Simulation summary

According to r2SCAN meta-GGA, the Ca3Mg3In2Ga(10-10) surface (space group P-62m) (outermost layer Ca, subsurface In) has a work function of 3.18 eV.
According to r2SCAN meta-GGA, the HoMgIn(11-21) surface (space group P-62m) (outermost layer MgIn, subsurface Ho) has a work function of 3.79 eV.
According to r2SCAN meta-GGA, the LuNi4Cd(111) surface (space group F-43m) (outermost layer 3 Ni, subsurface Lu) has a work function of 4.82 eV.
At the r2SCAN meta-GGA level, the (10-11) surface of YAlSi2 (space group P-3m1) (ending in Si over Al) shows a work function of 3.90 eV.
At the r2SCAN meta-GGA level, the Ni3Sn4(100) surface (space group C2/m) (outermost layer a half-occupied layer of Sn, subsurface Ni) shows a work function of 4.43 eV.
According to r2SCAN meta-GGA, the (010) surface of Cu3AsSe2S2 (space group Fmm2) (ending in Cu2Se2 over CuAsS2) has a work function of 5.59 eV.
According to r2SCAN meta-GGA, the WCoP2(0001) surface (space group P6_3/mmc) (outermost layer P, subsurface W) has a work function of 5.78 eV.
According to r2SCAN meta-GGA, the (11-21) surface of LaPdIn (space group P-62m) (ending in half a plane of PdIn over 2 Pd) has a work function of 3.55 eV.
According to r2SCAN meta-GGA, the Ni5Ge3(001) surface (space group C2/c) (outermost layer Ni, subsurface Ni and Ge) has a work function of 4.69 eV.
According to r²SCAN+rVV10, the La3Pt3Bi4(211) surface (space group I-43d) (outermost layer 2 Bi, subsurface Pt) has a work function of 4.32 eV.
At the r2SCAN meta-GGA level, the BaAgSn3(101) surface (space group I4mm) (outermost layer a half-occupied layer of Ba, subsurface Sn and Ag) shows a work function of 2.83 eV.
At the r2SCAN meta-GGA level, the LaTaGe3(10-10) surface (space group P6_3/mmc) (outermost layer Ge, subsurface La) shows a work function of 3.89 eV.
According to r2SCAN meta-GGA, the AuCu3-type YbSn3(100) surface (outermost layer 2 Sn, subsurface YbSn) has a work function of 4.36 eV.
At the r2SCAN meta-GGA level, the (100) surface of Sc3CuO (space group P4/mbm) (ending in Sc over ScCuO) shows a work function of 2.69 eV.
According to r2SCAN meta-GGA, the (111) surface of FeCoB (space group Fmmm) (ending in Co over B) has a work function of 4.38 eV.
At the r2SCAN meta-GGA level, the Sc6GeS4(001) surface (space group Cmcm) (outermost layer Sc, subsurface S and Sc) shows a work function of 3.08 eV.
At the r2SCAN meta-GGA level, the Tm2Cu2In(201) surface (space group P4/mbm) (outermost layer Cu, subsurface Tm) shows a work function of 3.58 eV.
At the r2SCAN meta-GGA level, the (100) surface of Y4Si3 (space group I-43d) (ending in half a plane of Si over 2 Y) shows a work function of 3.44 eV.
According to r2SCAN meta-GGA, the Mn5Ga2B2(001) surface (space group Cmce) (outermost layer MnGa2, subsurface B) has a work function of 3.99 eV.
At the r2SCAN meta-GGA level, the Ti7WN8(111) surface (space group Fm-3m) (outermost layer a half-occupied layer of Ti, subsurface 4 N) shows a work function of 3.77 eV.
At the r2SCAN meta-GGA level, the La5NiGa2(010) surface (space group Pbam) (outermost layer a half-occupied layer of LaNi, subsurface La) shows a work function of 2.80 eV.
At the r2SCAN meta-GGA level, the Nb5MoSn2(100) surface (space group P-4m2) (outermost layer a half-occupied layer of NbMoSn, subsurface Nb) shows a work function of 4.15 eV.
According to r2SCAN meta-GGA, the Heusler Cu2MnSn(111) surface (outermost layer Cu, subsurface Mn) has a work function of 4.84 eV.
According to r2SCAN meta-GGA, the (10-11) surface of Sc3C (space group R-3m) (ending in half a plane of Sc over Sc and C) has a work function of 2.94 eV.